According to DD-r²SCANH with spin-orbit coupling, Ge3As2P in C2/m has a theoretical E<sub>gap</sub> of 1.52 eV.